PBEsol ΔSCF on HSE06 geometries gives a Hf atom (bonded to 6 O at 2.07 to 2.37 Å; 2.0 Å from the defect's centre; 4.2 Å into the monoclinic HfO2 from the interface) at an O vacancy (charge -2; 5.9 Å into the monoclinic HfO2 from the interface) in a stack of m-HfO2(001) on a-SiO2 (remark: atoms' shifts narrowly missed their lab check; one small model of the interface; the frozen core made Hf's shifts 21% too large in test molecules) a core-level Hf 4f binding-energy shift (relative to the mean line inside the monoclinic HfO2 without the defect) of -1.82 eV, an initial-state part of the Hf 4f shift (relative to the mean line inside the monoclinic HfO2 without the defect) of -1.03 eV and a final-state (screening) part of the Hf 4f shift (relative to the mean line inside the monoclinic HfO2 without the defect) of -0.79 eV.